Calculated properties

gaseous RuCl(OH), name: chloro(hydroxo)ruthenium | binary-encounter-Bethe (BEB) theory on Hartree-Fock orbitals with an ωB97M-V threshold (remark: not checked against measurements) | total ionization cross section at an incident electron energy of 10 eV 0.00357 Å²
a-InGaZnO (In:Ga:Zn = 3:1:1), O atom (neighbours In at 2.04 Å (which has 4 O), In at 2.12 Å (5 O), In at 2.15 Å (5 O); 2.58 Å from the defect) at an O vacancy (charge +2; the missing O was bonded to 3 In; nearest metals In at 2.4 Å, In at 2.5 Å, In at 3.0 Å, Zn at 3.1 Å and In at 3.2 Å), broadening = 1 eV, energy calibrated to expt. ZnO peak | r2SCAN with a full core hole (remark: not checked against measurements; a learned potential made the glass) | O K-edge absorption cross section at the 1st of 2 peaks 1.21 Mb | O K-edge absorption cross section at the 2nd of 2 peaks 0.73 Mb
low-density non-crystalline InGaZnO4 (mass density 5.53 g/cm³), O atom (neighbours Zn at 1.90 Å (which has 4 O), Ga at 1.96 Å (6 O), In at 2.09 Å (6 O)), pristine, quenched model 7, 1 eV broadening, energies calibrated against the measured ZnO peak | r2SCAN with half a core hole (remark: not checked against measurements; a learned potential made the glass) | O K-edge absorption cross section at the 1st of 4 peaks 1.03 Mb | O K-edge absorption cross section at the 2nd of 4 peaks 0.76 Mb | σ_peak (O K-edge XAS, peak 3 of 4) 0.84 Mb | σ_peak (O K-edge, peak 4 of 4) 0.50 Mb
Rh(acac)(CO)2* → Rh(CO)2* + acac* step on Rh(211) with 5.6 CH3 per 100 Å² preadsorbed, 1.78 nm² cell, acac: acetylacetonate | RPBE//rev-vdW-DF2 | transition-state energy referenced to the vapour-phase reactant 1.48 eV | difference in gas-referenced transition-state energy between the covered and clean surfaces (covered − clean) 2.78 eV
amorphous gallium-zinc oxide (1:2 Ga:Zn), Zn atom (bonded to 4 O at 1.91 to 2.09 Å), defect-free, melt-quenched sample 5 | r2SCAN meta-GGA (remark: such values missed their lab check; a learned potential made the glass) | ⁶⁷Zn quadrupolar coupling constant C_Q -14.1 MHz | quadrupolar asymmetry parameter η_Q 0.87
gallium arsenide, Si on the As site complexed with the As vacancy, spin-polarized, total moment 1 μB at charge state +1 and 0 μB at charge state 0 | HSE06 hybrid DFT (remark: one charge is never the lowest (negative U)) | mass-weighted lattice relaxation ΔQ between the +1 and 0 charge states 9.37 amu^½ Å | peak atomic displacement for the +1/0 charge-state pair 0.83 angstrom
S-substitutional Ta in freestanding ML 2H-MoS2 | r2SCAN+rVV10 (remark: a lower bound, as the guest's own compounds aren't counted; not checked against measurements) | E_form of the neutral defect, Mo-rich, Ta reference: bcc bulk 3.59 eV | E_form of the neutral defect, S-rich, Ta reference: bcc bulk 4.97 eV
the first transition state in the aqueous cleavage of the Ga-O bond of Ga(OH)F(H2O)-OGa(OH)2(H2O) (a cluster model of Ga2O3) by H2O2 (keeping its O-O bond), 3 further explicit waters, etchant at 1 mol/L, a path on which the metal first binds the new group; at this point: Ga-O forms | ωB97M-V/SMD//B3LYP-D4 | Wiberg bond index of the Ga–O bond to the leaving group 0.48 | Wiberg bond order (WBO) of the forming gallium–oxygen bond 0.13
added Rh atom in a-Al2SiO5, charge state +1, averaged over cells | DD-PBE0 on r2SCAN geometries (remark: not checked against measurements; a learned potential made the glass; an electronic state is unsure) | overall barrier to travel 10 Å from the most stable position 1.57 eV
oxygen-vacancy–nitrogen complex near the interface of an amorphous Al2O3 film on amorphous InGaZnO4, within non-crystalline Al2O3, 0.6 Å from interface no. 1 | TASK (remark: one site in one model; the passivant doesn't stay bonded at the defect; includes a wider rearrangement of the stack; an unsure charge correction; its depth differs with its charge; the same calculation in HSE06 missed its lab check) | (+5/-1) charge transition level above the a-InGaZnO4 VBM 0.90 eV
monoclinic hafnia, In on the Hf site complexed with Ta on the Hf site, charge-state-specific ground-state geometry | r2SCAN meta-GGA (remark: the supercell may bias an open shell's anisotropy; not checked against measurements) | slope of defect formation energy vs. (001) biaxial tensile strain, charge state -1, Fermi level at VBM -24 meV/% | strain derivative of the defect formation energy under uniaxial tension along [100], charge state -1, Fermi level at the VBM -52 meV/%
Co at the coincidence interface of Mo(110) with N-terminated TiN(111), one solute atom per 0.98 nm², matched at 14:13 surface cells, rotated by 0.8°, TiN strained by 0.2% and -2.7% | DFT (PBEsol) (remark: the same calculation in r2SCAN missed its lab check; an idealized interface, with no sites tried inside the TiN; the fracture surfaces are metastable) | ΔW_sep per solute atom (Rice-Wang), solute on the TiN fracture surface, negative for embrittlement -1.15 eV
nickel germanide (Pnma), MnP-type cell with c > a > b, [010] shear loading on (101), otherwise stress-free | DFT (PBEsol) (remark: the same calculation in r2SCAN missed its lab check; the functionals may not fail in the same way) | theoretical strength in shear τ_th (first local maximum of the Cauchy stress) 7.85 GPa
Ru solute at the Σ9 (114)[1-10] STGB in fcc Ir, solute in place of Ir, solute density per area 3.19 nm⁻² | r2SCAN meta-GGA (remark: a lower structure may exist; the solute's site lies off the boundary plane) | shortest Ru–Ir interatomic distance 2.67 angstrom | nearest-neighbor Ru-Ru distance (shortest) 2.72 angstrom | Bader-analysis charge state of the ruthenium solute (negative = electrons gained) 0.34 e | segregation-induced normal expansion of the grain boundary, relative to the undecorated boundary -0.02 angstrom
MgZn3Se4 (P-43m), Al on the Mg site, ordered alloy, elemental reference states for all atomic chemical potentials | rev-vdW-DF2 with HSE06 band edges (remark: not checked against measurements) | E_form (E_F at midgap) 0.48 eV | defect charge state q (E_F at midgap) 1 e
an O vacancy with added NH near the interface of SiO2 on the polar faces of 4H-SiC, 0.7 Å into the amorphous SiO2 from interface 2, the C face, (000-1), of 4H-SiC against SiO2 | HSE06 hybrid DFT (remark: one site in one model; its rebonding leaves an atom further out short of a bond; this method missed its lab check) | A_iso(C-13) at the site of maximum spin density, q = -1 62.1 MHz